Computed values

GaN, Mn_Ga–Be_i complex, charge +2, Cs symmetry, local vibrational mode: the highest of 7
functional: r2SCAN
isotope shift of the harmonic wavenumber (¹⁵N in place of ¹⁴N at an N 1.64 Å from the defect's Be): -4.7 cm-1